[r2SCAN+rVV10] Pt8Zr in I4/mmm, No. 139: elongation of the equilibrium crystal shape = 1.07, flatness of the equilibrium crystal habit = 1, Wulff area fraction of the main facet family = 50 %, area-weighted mean surface energy from the Wulff construction = 2.30 J m⁻², formation energy ΔEf for a 5 nm crystallite = -0.259 eV per atom, equilibrium morphology sphericity = 0.94
[r²SCAN] BaTe2O6 in Cmcm, No. 63: elongation of the equilibrium crystal shape = 1.23, flatness of the equilibrium crystal habit = 1.163, Wulff area fraction of the main facet family = 39 %, area-weighted mean surface energy from the Wulff construction = 0.71 J m⁻², formation energy ΔEf for a 5 nm crystallite = -1.595 eV per atom, equilibrium morphology sphericity = 0.92
[r²SCAN] Ti2P5O16 in P2/c, No. 13: elongation of the equilibrium crystal shape = 1.08, flatness of the equilibrium crystal habit = 1.13, Wulff area fraction of the main facet family = 28 %, area-weighted mean surface energy from the Wulff construction = 0.805 J m⁻², formation energy ΔEf for a 5 nm crystallite = -2.490 eV per atom, equilibrium morphology sphericity = 0.90
[r²SCAN] AlSc2N in C2/c, No. 15: elongation of the equilibrium crystal shape = 1.23, flatness of the equilibrium crystal habit = 1.056, Wulff area fraction of the main facet family = 34 %, area-weighted mean surface energy from the Wulff construction = 1.50 J m⁻², formation energy ΔEf for a 5 nm crystallite = -1.048 eV per atom, equilibrium morphology sphericity = 0.93
[r2SCAN+rVV10] Ga4BiAs3 in P-43m: elongation of the equilibrium crystal shape = 1, flatness of the equilibrium crystal habit = 1, Wulff area fraction of the main facet family = 96 %, area-weighted mean surface energy from the Wulff construction = 0.684 J m⁻², formation energy ΔEf for a 5 nm crystallite = -0.136 eV per atom, equilibrium morphology sphericity = 0.92
[r2SCAN+rVV10] TaY3N4 in Cmmm, No. 65: elongation of the equilibrium crystal shape = 1.09, flatness of the equilibrium crystal habit = 1.001, Wulff area fraction of the main facet family = 66 %, area-weighted mean surface energy from the Wulff construction = 1.46 J m⁻², formation energy ΔEf for a 5 nm crystallite = -1.644 eV per atom, equilibrium morphology sphericity = 0.81
[r2SCAN+rVV10] Al2Zn9La3 in Immm, No. 71: elongation of the equilibrium crystal shape = 1.01, flatness of the equilibrium crystal habit = 1.067, Wulff area fraction of the main facet family = 36 %, area-weighted mean surface energy from the Wulff construction = 1.22 J m⁻², formation energy ΔEf for a 5 nm crystallite = -0.179 eV per atom, equilibrium morphology sphericity = 0.96
[r2SCAN+rVV10] SnZn2GeAs4 in I-4, No. 82: elongation of the equilibrium crystal shape = 1.04, flatness of the equilibrium crystal habit = 1, Wulff area fraction of the main facet family = 30 %, area-weighted mean surface energy from the Wulff construction = 0.86 J m⁻², formation energy ΔEf for a 5 nm crystallite = -0.069 eV per atom, equilibrium morphology sphericity = 0.97